Q: What does DFT-r2SCAN give for a suspended 0.95 nm diameter [110]-oriented nanowire of molybdenum disilicide (MoSi₂) [I4/mmm, #139] (24 atoms per repeat, as Mo8Si16, 300 K, current along the wire) (remark: not checked against measurements; partly reconstructed from the ideal cut; magnetic here, unlike the bulk, perhaps spuriously; functionals differ widely on its moments; another spin state competes; the k-mesh may miscount a channel)?
A: The ballistic conductance at -0.2 eV relative to the Fermi level is 2.46 G₀, the ballistic conductance at -0.1 eV relative to the Fermi level is 3.25 G₀, the ballistic conductance at +0.1 eV relative to the Fermi level is 4.16 G₀ and the ballistic conductance at +0.2 eV relative to the Fermi level is 3.57 G₀.

Task: estimate the r2SCAN on rescaled PBEsol geometries result for a suspended 0.73 nm diameter [111]-oriented nanowire of platinum (Pt) [Fm-3m, #225] (19 atoms per repeat, 300 K, current along the wire) (remark: not checked against measurements).
Answer: ballistic conductance 4.55 G₀, Sharvin conductance per unit area 0.826 ×10¹⁵ S/m², bulk-normalized ballistic conductance per area 0.412, σ/σ_bulk in the constant relaxation time approximation with τ = τ_bulk 0.341 and majority-spin fraction of the ballistic conductance 54 %

Q: What does RPBE on rescaled r2SCAN geometries give for a suspended 0.43 nm diameter [010]-oriented nanowire of nickel monosilicide (NiSi) [Pnma, #62] (4 atoms per repeat, as Ni2Si2, 300 K, current along the wire) (remark: not checked against measurements)?
A: The ballistic conductance at -0.2 eV relative to the Fermi level is 1.93 G₀, the ballistic conductance at -0.1 eV relative to the Fermi level is 0.743 G₀, the ballistic conductance at +0.1 eV relative to the Fermi level is 0.792 G₀ and the ballistic conductance at +0.2 eV relative to the Fermi level is 2.19 G₀.

Q: What does PBEsol on rescaled r2SCAN geometries give for a free-standing 0.83 nm diameter [110] nanowire of Nb [Im-3m] (14 atoms per repeat, 300 K, current along the wire) (remark: not checked against measurements; functionals differ widely on its moments)?
A: The ballistic conductance is 6.16 G₀, the Sharvin conductance per unit area is 0.894 ×10¹⁵ S/m², the bulk-normalized ballistic conductance per area is 0.467, the σ/σ_bulk in the constant relaxation time approximation with τ = τ_bulk is 0.281 and the majority-spin fraction of the ballistic conductance is 49 %.

Q: What does RPBE on rescaled r2SCAN geometries give for a suspended 0.81 nm diameter [10-10]-oriented nanowire of molybdenum phosphide (MoP) [P-6m2, #187] (20 atoms per repeat, as Mo10P10, 300 K, current along the wire) (remark: not checked against measurements; partly reconstructed from the ideal cut; gapped, so only thermal carriers conduct and the value is very unsure)?
A: The ballistic conductance is 0.590 G₀, the Sharvin conductance per unit area is 0.0878 ×10¹⁵ S/m², the bulk-normalized ballistic conductance per area is 0.147 and the σ/σ_bulk in the constant relaxation time approximation with τ = τ_bulk is 0.0268.

Task: estimate the RPBE on rescaled r2SCAN geometries result for a suspended 0.79 nm diameter [2-1-10]-oriented nanowire of vanadium disilicide (VSi₂) [P6₂22, #180] (18 atoms per repeat, as V6Si12, 300 K, current along the wire) (remark: not checked against measurements; partly reconstructed from the ideal cut; functionals differ widely on its moments; very sensitive to the Fermi level).
Answer: ballistic conductance at -0.2 eV relative to the Fermi level 4.48 G₀, ballistic conductance at -0.1 eV relative to the Fermi level 4.39 G₀, ballistic conductance at +0.1 eV relative to the Fermi level 2.20 G₀ and ballistic conductance at +0.2 eV relative to the Fermi level 1.59 G₀

Task: estimate the PBEsol on rescaled r2SCAN geometries result for a suspended 0.47 nm diameter [111]-oriented nanowire of gold (Au) [Fm-3m, #225] (7 atoms per repeat, 300 K, current along the wire) (remark: not checked against measurements).
Answer: ballistic conductance 1.96 G₀, Sharvin conductance per unit area 0.900 ×10¹⁵ S/m², bulk-normalized ballistic conductance per area 1.05 and σ/σ_bulk in the constant relaxation time approximation with τ = τ_bulk 0.218

Q: What does DFT-r2SCAN give for a free-standing 0.49 nm diameter [110] nanowire of RuAl [Pm-3m] (6 atoms per repeat, as Al3Ru3, 300 K, current along the wire) (remark: not checked against measurements; partly reconstructed from the ideal cut; magnetic here, unlike the bulk, perhaps spuriously; functionals differ widely on its moments; its moments gain little, and may vanish with more k-points)?
A: The ballistic conductance at -0.2 eV relative to the Fermi level is 0.902 G₀, the ballistic conductance at -0.1 eV relative to the Fermi level is 1.48 G₀, the ballistic conductance at +0.1 eV relative to the Fermi level is 1.11 G₀ and the ballistic conductance at +0.2 eV relative to the Fermi level is 2.01 G₀.

Task: estimate the PBEsol on rescaled r2SCAN geometries result for a suspended 0.61 nm diameter [100]-oriented nanowire of niobium phosphide (NbP) [I4₁md, #109] (6 atoms per repeat, as Nb3P3, 300 K, current along the wire) (remark: not checked against measurements).
Answer: ballistic conductance 4.96 G₀, Sharvin conductance per unit area 1.36 ×10¹⁵ S/m², bulk-normalized ballistic conductance per area 21.0 and σ/σ_bulk in the constant relaxation time approximation with τ = τ_bulk 23.6

Task: estimate the RPBE on rescaled r2SCAN geometries result for a suspended 0.65 nm diameter [100]-oriented nanowire of iridium (Ir) [Fm-3m, #225] (9 atoms per repeat, 300 K, current along the wire) (remark: not checked against measurements; functionals differ widely on its moments; its moments gain little, and may vanish with more k-points).
Answer: ballistic conductance at -0.2 eV relative to the Fermi level 5.43 G₀, ballistic conductance at -0.1 eV relative to the Fermi level 5.09 G₀, ballistic conductance at +0.1 eV relative to the Fermi level 4.60 G₀ and ballistic conductance at +0.2 eV relative to the Fermi level 6.62 G₀

Task: estimate the DFT-r2SCAN result for a suspended 0.56 nm diameter [100]-oriented nanowire of nickel monoaluminide (NiAl) [Pm-3m, #221] (6 atoms per repeat, as Al3Ni3, 300 K, current along the wire) (remark: not checked against measurements; magnetic here, unlike the bulk, perhaps spuriously; functionals differ widely on its moments; its moments gain little, and may vanish with more k-points).
Answer: ballistic conductance at -0.2 eV relative to the Fermi level 4.29 G₀, ballistic conductance at -0.1 eV relative to the Fermi level 3.62 G₀, ballistic conductance at +0.1 eV relative to the Fermi level 3.61 G₀ and ballistic conductance at +0.2 eV relative to the Fermi level 3.49 G₀

Task: estimate the DFT-PBEsol result for a suspended 0.98 nm diameter [2-1-10]-oriented nanowire of cobalt (Co) [P6₃/mmc, #194] (18 atoms per repeat, 300 K, current along the wire) (remark: not checked against measurements; a lower magnetic state may have been missed).
Answer: ballistic conductance 14.3 G₀, Sharvin conductance per unit area 1.46 ×10¹⁵ S/m², bulk-normalized ballistic conductance per area 1.31, σ/σ_bulk in the constant relaxation time approximation with τ = τ_bulk 1.30 and majority-spin fraction of the ballistic conductance 42 %

Task: estimate the PBEsol + non-self-consistent spin-orbit coupling on rescaled r2SCAN geometries result for a free-standing 1.51 nm diameter [110] nanowire of Ag [Fm-3m] (30 atoms per repeat, 300 K, current along the wire) (remark: not checked against measurements).
Answer: ballistic conductance at -0.2 eV relative to the Fermi level 20.3 G₀, ballistic conductance at -0.1 eV relative to the Fermi level 21.5 G₀, ballistic conductance at +0.1 eV relative to the Fermi level 19.7 G₀ and ballistic conductance at +0.2 eV relative to the Fermi level 19.0 G₀

Q: What does PBEsol on rescaled r2SCAN geometries give for a suspended 0.65 nm diameter [10-10]-oriented nanowire of tungsten carbide (WC) [P-6m2, #187] (16 atoms per repeat, as W8C8, 300 K, current along the wire) (remark: not checked against measurements; functionals differ widely on its moments; gapped, so only thermal carriers conduct and the value is very unsure)?
A: The ballistic conductance is 0.0242 G₀, the Sharvin conductance per unit area is 0.0057 ×10¹⁵ S/m², the bulk-normalized ballistic conductance per area is 0.0189 and the σ/σ_bulk in the constant relaxation time approximation with τ = τ_bulk is 0.0056.

Q: What does PBEsol on rescaled r2SCAN geometries give for a suspended 0.93 nm diameter [111]-oriented nanowire of scandium trialuminide (Al₃Sc) [Pm-3m, #221] (28 atoms per repeat, as Al21Sc7, 300 K, current along the wire) (remark: not checked against measurements; the k-mesh may miscount a channel; run without spin, though it may be magnetic)?
A: The ballistic conductance is 2.34 G₀, the Sharvin conductance per unit area is 0.271 ×10¹⁵ S/m², the bulk-normalized ballistic conductance per area is 0.493 and the σ/σ_bulk in the constant relaxation time approximation with τ = τ_bulk is 0.141.

Task: estimate the RPBE on rescaled r2SCAN geometries result for a suspended 0.98 nm diameter [111]-oriented nanowire of tantalum (Ta) [Im-3m, #229] (12 atoms per repeat, 300 K, current along the wire) (remark: not checked against measurements; functionals differ widely on its moments).
Answer: ballistic conductance 10.2 G₀, Sharvin conductance per unit area 1.03 ×10¹⁵ S/m², bulk-normalized ballistic conductance per area 0.608, σ/σ_bulk in the constant relaxation time approximation with τ = τ_bulk 0.424 and majority-spin fraction of the ballistic conductance 48 %

Q: What does DFT-r2SCAN give for a suspended 0.43 nm diameter [100]-oriented nanowire of rhodium silicide (RhSi) [Pnma, #62] (6 atoms per repeat, as Rh3Si3, 300 K, current along the wire) (remark: not checked against measurements; partly reconstructed from the ideal cut)?
A: The ballistic conductance at -0.2 eV relative to the Fermi level is 0.974 G₀, the ballistic conductance at -0.1 eV relative to the Fermi level is 0.996 G₀, the ballistic conductance at +0.1 eV relative to the Fermi level is 1.00 G₀ and the ballistic conductance at +0.2 eV relative to the Fermi level is 0.986 G₀.

Task: estimate the PBEsol on rescaled r2SCAN geometries result for a free-standing 0.44 nm diameter [111] nanowire of RhAl [Pm-3m] (6 atoms per repeat, as Al3Rh3, 300 K, current along the wire) (remark: not checked against measurements; its moments gain little, and may vanish with more k-points).
Answer: ballistic conductance 2.05 G₀, Sharvin conductance per unit area 1.04 ×10¹⁵ S/m², bulk-normalized ballistic conductance per area 2.41, σ/σ_bulk in the constant relaxation time approximation with τ = τ_bulk 1.18 and majority-spin fraction of the ballistic conductance 49 %

Q: What does PBEsol on rescaled r2SCAN geometries give for a suspended 0.45 nm diameter [001]-oriented nanowire of Ru₂Si [Pnma, #62] (9 atoms per repeat, as Ru6Si3, 300 K, current along the wire) (remark: not checked against measurements; partly reconstructed from the ideal cut)?
A: The ballistic conductance is 1.19 G₀, the Sharvin conductance per unit area is 0.586 ×10¹⁵ S/m², the bulk-normalized ballistic conductance per area is 1.07, the σ/σ_bulk in the constant relaxation time approximation with τ = τ_bulk is 0.986 and the majority-spin fraction of the ballistic conductance is 58 %.

Q: What does RPBE on rescaled r2SCAN geometries give for a free-standing 0.49 nm diameter [110] nanowire of TiN [Fm-3m] (6 atoms per repeat, as Ti3N3, 300 K, current along the wire) (remark: not checked against measurements; very sensitive to the Fermi level)?
A: The ballistic conductance at -0.2 eV relative to the Fermi level is 1.08 G₀, the ballistic conductance at -0.1 eV relative to the Fermi level is 1.01 G₀, the ballistic conductance at +0.1 eV relative to the Fermi level is 2.18 G₀ and the ballistic conductance at +0.2 eV relative to the Fermi level is 2.85 G₀.

Q: What does RPBE on rescaled r2SCAN geometries give for a suspended 1 nm diameter [110]-oriented nanowire of aluminum (Al) [Fm-3m, #225] (14 atoms per repeat, 300 K, current along the wire) (remark: not checked against measurements)?
A: The ballistic conductance is 15.9 G₀, the Sharvin conductance per unit area is 1.51 ×10¹⁵ S/m², the bulk-normalized ballistic conductance per area is 1.05 and the σ/σ_bulk in the constant relaxation time approximation with τ = τ_bulk is 0.925.

Q: What does PBEsol on rescaled r2SCAN geometries give for a free-standing 0.55 nm diameter [10-10] nanowire of Os [P63/mmc] (8 atoms per repeat, 300 K, current along the wire) (remark: not checked against measurements; functionals differ widely on its moments; its moments gain little, and may vanish with more k-points)?
A: The ballistic conductance is 4.90 G₀, the Sharvin conductance per unit area is 1.62 ×10¹⁵ S/m², the bulk-normalized ballistic conductance per area is 1.42 and the σ/σ_bulk in the constant relaxation time approximation with τ = τ_bulk is 0.865.

Task: estimate the RPBE on rescaled r2SCAN geometries result for a free-standing 0.48 nm diameter [100] nanowire of IrAl [Pm-3m] (4 atoms per repeat, as Al2Ir2, 300 K, current along the wire) (remark: not checked against measurements).
Answer: ballistic conductance at -0.2 eV relative to the Fermi level 1.99 G₀, ballistic conductance at -0.1 eV relative to the Fermi level 2.00 G₀, ballistic conductance at +0.1 eV relative to the Fermi level 2.43 G₀ and ballistic conductance at +0.2 eV relative to the Fermi level 2.48 G₀

Q: What does PBEsol on rescaled r2SCAN geometries give for a free-standing 1.5 nm diameter [110] nanowire of PtAl [P213] (84 atoms per repeat, as Al42Pt42, 300 K, current along the wire) (remark: not checked against measurements; functionals differ widely on its moments; the k-mesh may miscount a channel)?
A: The ballistic conductance at -0.2 eV relative to the Fermi level is 4.29 G₀, the ballistic conductance at -0.1 eV relative to the Fermi level is 4.05 G₀, the ballistic conductance at +0.1 eV relative to the Fermi level is 4.40 G₀ and the ballistic conductance at +0.2 eV relative to the Fermi level is 3.19 G₀.

Q: What does RPBE on rescaled r2SCAN geometries give for a suspended 0.81 nm diameter [110]-oriented nanowire of cobalt monosilicide (CoSi) [P2₁3, #198] (30 atoms per repeat, as Co15Si15, 300 K, current along the wire) (remark: not checked against measurements)?
A: The ballistic conductance is 1.40 G₀, the Sharvin conductance per unit area is 0.207 ×10¹⁵ S/m², the bulk-normalized ballistic conductance per area is 2.74, the σ/σ_bulk in the constant relaxation time approximation with τ = τ_bulk is 2.12 and the majority-spin fraction of the ballistic conductance is 67 %.

Q: What does RPBE on rescaled r2SCAN geometries give for a suspended 0.44 nm diameter [100]-oriented nanowire of tungsten (W) [Im-3m, #229] (3 atoms per repeat, 300 K, current along the wire) (remark: not checked against measurements; another spin state competes)?
A: The ballistic conductance at -0.2 eV relative to the Fermi level is 2.28 G₀, the ballistic conductance at -0.1 eV relative to the Fermi level is 2.71 G₀, the ballistic conductance at +0.1 eV relative to the Fermi level is 2.76 G₀ and the ballistic conductance at +0.2 eV relative to the Fermi level is 3.41 G₀.

Task: estimate the RPBE on rescaled r2SCAN geometries result for a suspended 1.07 nm diameter [0001]-oriented nanowire of tantalum nitride (TaN) [P-6m2, #187] (24 atoms per repeat, as Ta12N12, 300 K, current along the wire) (remark: not checked against measurements; functionals differ widely on its moments; another spin state competes).
Answer: ballistic conductance at -0.2 eV relative to the Fermi level 7.74 G₀, ballistic conductance at -0.1 eV relative to the Fermi level 10.1 G₀, ballistic conductance at +0.1 eV relative to the Fermi level 9.34 G₀ and ballistic conductance at +0.2 eV relative to the Fermi level 8.63 G₀

Task: estimate the PBEsol on rescaled r2SCAN geometries result for a suspended 1.57 nm diameter [110]-oriented nanowire of copper (Cu) [Fm-3m, #225] (43 atoms per repeat, 300 K, current along the wire) (remark: not checked against measurements).
Answer: ballistic conductance at -0.2 eV relative to the Fermi level 27.4 G₀, ballistic conductance at -0.1 eV relative to the Fermi level 27.6 G₀, ballistic conductance at +0.1 eV relative to the Fermi level 29.1 G₀ and ballistic conductance at +0.2 eV relative to the Fermi level 28.6 G₀

Task: estimate the RPBE on rescaled r2SCAN geometries result for a suspended 0.61 nm diameter [100]-oriented nanowire of nickel disilicide (NiSi₂) [Fm-3m, #225] (12 atoms per repeat, as Ni4Si8, 300 K, current along the wire) (remark: not checked against measurements; partly reconstructed from the ideal cut; run without spin, though it may be magnetic).
Answer: ballistic conductance 2.55 G₀, Sharvin conductance per unit area 0.659 ×10¹⁵ S/m², bulk-normalized ballistic conductance per area 1.16 and σ/σ_bulk in the constant relaxation time approximation with τ = τ_bulk 0.469

Task: estimate the PBEsol on rescaled r2SCAN geometries result for a suspended 1.48 nm diameter [100]-oriented nanowire of copper dialuminide (CuAl₂) [I4/mcm, #140] (72 atoms per repeat, as Al48Cu24, 300 K, current along the wire) (remark: not checked against measurements; partly reconstructed from the ideal cut; the k-mesh may miscount a channel).
Answer: ballistic conductance at -0.2 eV relative to the Fermi level 11.6 G₀, ballistic conductance at -0.1 eV relative to the Fermi level 12.2 G₀, ballistic conductance at +0.1 eV relative to the Fermi level 11.3 G₀ and ballistic conductance at +0.2 eV relative to the Fermi level 10.6 G₀

Q: What does RPBE on rescaled r2SCAN geometries give for a free-standing 0.61 nm diameter [10-10] nanowire of Ru [P63/mmc] (10 atoms per repeat, 300 K, current along the wire) (remark: not checked against measurements; functionals differ widely on its moments)?
A: The ballistic conductance at -0.2 eV relative to the Fermi level is 3.19 G₀, the ballistic conductance at -0.1 eV relative to the Fermi level is 3.19 G₀, the ballistic conductance at +0.1 eV relative to the Fermi level is 4.28 G₀ and the ballistic conductance at +0.2 eV relative to the Fermi level is 3.92 G₀.

Task: estimate the RPBE on rescaled r2SCAN geometries result for a suspended 0.45 nm diameter [100]-oriented nanowire of platinum silicide (PtSi) [Pnma, #62] (6 atoms per repeat, as Pt3Si3, 300 K, current along the wire) (remark: not checked against measurements; partly reconstructed from the ideal cut; gapped, so only thermal carriers conduct and the value is very unsure).
Answer: ballistic conductance 0.0011 G₀, Sharvin conductance per unit area 0.0005 ×10¹⁵ S/m², bulk-normalized ballistic conductance per area 0.0012 and σ/σ_bulk in the constant relaxation time approximation with τ = τ_bulk 0.0002